Calculated properties

1. ZrTa2C(100) surface (Cmmm, No. 65), 7.2 Å slab: HSE computed band gap 0.00 eV